Computed values

## disilicon hexabromide (SiBr<sub>3</sub>) in R-3, no. 148
r2SCAN+D3(BJ) results
remark: doubtful: two programs disagree under rev-vdW-DF2
average electron effective mass: 1.44 m0

## Ag<sub>2</sub>CaS<sub>2</sub> in P-3m1, no. 164, at 20 GPa
HSE03 results
average electron effective mass: 0.24 m0